DFT results

r2SCAN meta-GGA predicts that a Zn atom (bonded to 4 O at 1.90 to 2.27 Å) in amorphous oxide of In and Zn in the atomic ratio 1:1 (no defects, quench #1) (remark: such values missed their lab check; a learned potential made the glass) has a quadrupole coupling C_Q of ⁶⁷Zn of 33.1 MHz and a field-gradient asymmetry η of 0.35.